Within r²SCAN-D4//PBE0-D3(BJ), the gas-phase reaction Ti2Cl8 → 2 TiCl4 (remark: not checked against measurements) is found to have a ΔHd at 298 K (dissociation) of 8.4 kJ/mol. Within ωB97M-V//PBE0-D3(BJ), the gas-phase reaction Cu2Cl2 → 2 CuCl (remark: not checked against measurements) is found to have a ΔHd at 298 K (dissociation) of 207.2 kJ/mol. the gas-phase reaction [Zr(NH2)4]2 → 2 Zr(NH2)4 was studied in ωB97M-V//PBE0-D3(BJ) (remark: not checked against measurements), where its enthalpy change of dissociation at 298 K equals 159.7 kJ/mol, its ΔrG (298 K, 1 bar) equals 95 kJ/mol, its ΔrG (500 K, 1 bar) equals 49 kJ/mol and its ΔrG (700 K, 1 bar) equals 4 kJ/mol. the gas-phase reaction [Y(NEtMe)3]2 → 2 Y(NEtMe)3 was studied in PBE0-D3(BJ) (remark: not checked against measurements), where its enthalpy change of dissociation at 298 K equals 241.0 kJ/mol and its molar reaction entropy Δ_rS_m at 298 K and 1 bar equals 195 J/(mol K). the gas-phase reaction [In(nPr)3]2 → 2 In(nPr)3 was studied in ωB97M(2)//PBE0-D3(BJ) (remark: the dimer is a loose pair), where its enthalpy change of dissociation at 298 K equals 32.6 kJ/mol. Within CCSD(T)//PBE0-D3(BJ), the gas-phase reaction [CaBr2]2 → 2 CaBr2 (remark: not checked against measurements) is found to have an enthalpy change of dissociation at 298 K of 209.2 kJ/mol. Within ωB97M-V//PBE0-D3(BJ), the gas-phase reaction [Cu(OH)]2 → 2 Cu(OH) (remark: not checked against measurements; unsure, as CCSD(T) disagrees) is found to have an enthalpy change of dissociation at 298 K of 189.4 kJ/mol, a ΔrG (298 K, 1 bar) of 147 kJ/mol, a ΔrG (500 K, 1 bar) of 117 kJ/mol and a ΔrG (700 K, 1 bar) of 89 kJ/mol. the gas-phase reaction Co2(CO)8 → 2 Co(CO)4 was studied in r²SCAN+rVV10//PBE0-D3(BJ) (remark: not checked against measurements), where its ΔHd at 298 K (dissociation) equals 126.7 kJ/mol. the gas-phase reaction [Sn(OEt)2]2 → 2 Sn(OEt)2 was studied in PBE0-D3(BJ) (remark: not checked against measurements), where its enthalpy change of dissociation at 298 K equals 163.2 kJ/mol and its molar reaction entropy Δ_rS_m at 298 K and 1 bar equals 201 J/(mol K). the gas-phase reaction Al3H3(CH3)6 → 3 AlH(CH3)2 was studied in PBE0-D3(BJ) (remark: not checked against measurements), where its ΔHd at 298 K (dissociation) equals 257.4 kJ/mol and its ΔrS at 298 K, 1 bar equals 361 J/(mol K). the gas-phase reaction [Hf(OMe)4]2 → 2 Hf(OMe)4 was studied in PBE0-D3(BJ) (remark: not checked against measurements), where its enthalpy change of dissociation at 298 K equals 132.2 kJ/mol and its molar reaction entropy Δ_rS_m at 298 K and 1 bar equals 184 J/(mol K). Within PBE0-D3(BJ), the gas-phase reaction [ScPh3]2 → 2 ScPh3 (remark: not checked against measurements) is found to have an enthalpy change of dissociation at 298 K of 270.8 kJ/mol and a molar reaction entropy Δ_rS_m at 298 K and 1 bar of 220 J/(mol K). the gas-phase reaction [YPh3]2 → 2 YPh3 was studied in ωB97M(2)//PBE0-D3(BJ) (remark: not checked against measurements), where its enthalpy change of dissociation at 298 K equals 318.5 kJ/mol. Within CCSD(T)//PBE0-D3(BJ), the gas-phase reaction [AlBr3]2 → 2 AlBr3 is found to have an enthalpy change of dissociation at 298 K of 115.7 kJ/mol. the gas-phase reaction [Li(NH2)]2 → 2 Li(NH2) was studied in ωB97M(2)//PBE0-D3(BJ) (remark: not checked against measurements), where its enthalpy change of dissociation at 298 K equals 254.6 kJ/mol. Within r²SCAN-D4//PBE0-D3(BJ), the gas-phase reaction [W(OH)5]2 → 2 W(OH)5 (remark: not checked against measurements; a ground state's spin is unsure) is found to have an enthalpy change of dissociation at 298 K of 102.6 kJ/mol. the gas-phase reaction [Li(NEtMe)]2 → 2 Li(NEtMe) was studied in CCSD(T)//PBE0-D3(BJ) (remark: not checked against measurements), where its enthalpy change of dissociation at 298 K equals 226.3 kJ/mol. the gas-phase reaction [Zn(NiPr2)2]2 → 2 Zn(NiPr2)2 was studied in ωB97M(2)//PBE0-D3(BJ) (remark: not checked against measurements), where its enthalpy change of dissociation at 298 K equals 83.6 kJ/mol. the gas-phase reaction [MnCl2]2 → 2 MnCl2 was studied in PBE0-D3(BJ) (remark: not checked against measurements; a ground state's spin is unsure), where its enthalpy change of dissociation at 298 K equals 140.2 kJ/mol and its molar reaction entropy Δ_rS_m at 298 K and 1 bar equals 163 J/(mol K). Within PBE0-D3(BJ), the gas-phase reaction [Ca(OH)2]2 → 2 Ca(OH)2 (remark: not checked against measurements) is found to have an enthalpy change of dissociation at 298 K of 252.4 kJ/mol and a molar reaction entropy Δ_rS_m at 298 K and 1 bar of 154 J/(mol K). Within PBE0-D3(BJ), the gas-phase reaction [Ga(NHMe)3]2 → 2 Ga(NHMe)3 (remark: not checked against measurements) is found to have an enthalpy change of dissociation at 298 K of 165.6 kJ/mol and a molar reaction entropy Δ_rS_m at 298 K and 1 bar of 225 J/(mol K). the gas-phase reaction [AlMe2Br]2 → 2 AlMe2Br was studied in PBE0-D3(BJ), where its enthalpy change of dissociation at 298 K equals 126.8 kJ/mol and its molar reaction entropy Δ_rS_m at 298 K and 1 bar equals 190 J/(mol K). Within r²SCAN-D4//PBE0-D3(BJ), the gas-phase reaction Rh2Cl6 → 2 RhCl3 (remark: not checked against measurements; a ground state's spin is unsure) is found to have a ΔHd at 298 K (dissociation) of 176.7 kJ/mol. Within ωB97M-V//PBE0-D3(BJ), the gas-phase reaction [LaMe3]2 → 2 LaMe3 (remark: not checked against measurements) is found to have an enthalpy change of dissociation at 298 K of 228.0 kJ/mol, a ΔrG (298 K, 1 bar) of 171 kJ/mol, a ΔrG (500 K, 1 bar) of 133 kJ/mol and a ΔrG (700 K, 1 bar) of 96 kJ/mol. the gas-phase reaction [HfCl4]2 → 2 HfCl4 was studied in r²SCAN-D4//PBE0-D3(BJ) (remark: not checked against measurements), where its enthalpy change of dissociation at 298 K equals 29.0 kJ/mol. Within ωB97M-V//PBE0-D3(BJ), the gas-phase reaction [ScBr3]2 → 2 ScBr3 (remark: not checked against measurements) is found to have an enthalpy change of dissociation at 298 K of 189.0 kJ/mol, a ΔrG (298 K, 1 bar) of 136 kJ/mol, a ΔrG (500 K, 1 bar) of 97 kJ/mol and a ΔrG (700 K, 1 bar) of 58 kJ/mol. Within CCSD(T)//PBE0-D3(BJ), the gas-phase reaction [Ga(NMe2)]2 → 2 Ga(NMe2) (remark: not checked against measurements) is found to have an enthalpy change of dissociation at 298 K of 89.2 kJ/mol. Within r²SCAN-D4//PBE0-D3(BJ), the gas-phase reaction [Sn(OEt)4]2 → 2 Sn(OEt)4 (remark: not checked against measurements) is found to have an enthalpy change of dissociation at 298 K of 147.6 kJ/mol. Within r²SCAN-D4//PBE0-D3(BJ), the gas-phase reaction [W(NMe2)5]2 → 2 W(NMe2)5 (remark: not checked against measurements; a ground state's spin is unsure; the dimer is a loose pair) is found to have an enthalpy change of dissociation at 298 K of 30.0 kJ/mol. the gas-phase reaction [B(nPr)3]2 → 2 B(nPr)3 was studied in ωB97M(2)//PBE0-D3(BJ) (remark: not checked against measurements; the dimer is a loose pair), where its enthalpy change of dissociation at 298 K equals 33.3 kJ/mol. the gas-phase reaction Sc2(N(CH3)2)6 → 2 Sc(N(CH3)2)3 was studied in r²SCAN-D4//PBE0-D3(BJ) (remark: not checked against measurements), where its ΔHd at 298 K (dissociation) equals 240.5 kJ/mol. the gas-phase reaction [Sc(OMe)3]2 → 2 Sc(OMe)3 was studied in r²SCAN-D4//PBE0-D3(BJ) (remark: not checked against measurements), where its enthalpy change of dissociation at 298 K equals 249.4 kJ/mol.